DFT results

| Crystal | Space group | Theory | Thermopower S (undoped, T = 600 K) [μV/K] | Thermopower S (undoped, T = 900 K) [μV/K] |
|---|---|---|---|---|
| Cu3AuS2 | P1 | HSE06 + spin-orbit coupling | -154 | -167 |